First-principles data

| crystal | space group | system | theory | remark | formation energy [eV] |
|---|---|---|---|---|---|
| PdCuP2O7 | C2 | v_O^× (site 4 of 4), 33-atom cell, chemical potentials of the pure elements | r2SCAN | not the ground state; doubtful: it includes the strain energy of another functional's geometry | 3.38 |